{"compound": "clean m-HfO2(001)", "system": "F atom (bonded to Xe, and to Hf of the surface) of intact adsorbed XeF2, 0.95 nm⁻² coverage", "method": "r²SCAN on r²SCAN+rVV10 geometries", "remark": "the surface is metastable, as it has a lower form; at best metastable, as a reacted form is lower", "atoms-in-molecules (AIM) charge on F in the ground state [e]": -0.66}